DFT results

4H-SiC (P63mc), Cl on C's site next to Ti on Si's site, 4H polytype, charge -1, spin 1, on the quasi-cubic site of C and the quasi-cubic site of Si, about Cs symmetry, nucleus: Cl with 2 Si at 2.22 Å and 1 Ti at 2.37 Å, part of the defect, 2.37 Å from the atom with the most spin by HSE06 (remark: the isotropic part lacks core polarization; in a test radical the isotropic part was over 25% off the all-electron value) → isotropic ³⁵Cl hyperfine coupling a -3.40 MHz, axial ³⁵Cl hyperfine coupling b (A∥ = a + 2b) 0.52 MHz